Simulation summary

With HSE06 ΔSCF on r²SCAN+rVV10 geometries, we obtain for a surface Hf atom (bonded to 6 O, and to O of the adsorbate; 1.5 Å below the adsorbate-free surface's top heavy atom) beside the adsorbed product of the step O-H* + O-MoO2Cl* → (O)2MoO2* + HCl (earlier: MoO2Cl2 binds at O-H and loses Cl as HCl) on hydroxylated monoclinic HfO2(-111), with 2.3 terminal OH and 2.3 bridging OH per nm² (coverage 0.76 per nm²) (remark: its lab check passed, but had no case like this; the product may have lower forms; less sure for a transition metal in a compound) a core-level Hf 4f7/2 binding-energy shift (relative to the substrate's own line) of 0.08 eV.
With ωB97M-V//r²SCAN+rVV10, we obtain for O2 on α-cristobalite SiO2(101) with 4.9 OCH3/nm² (coverage 0.61 per nm², reacted: O2H (with H from the surface, on C)) (remark: not checked against measurements; other products may be lower) a reactive adsorption energy from the gas (negative if exothermic) of -1.40 eV.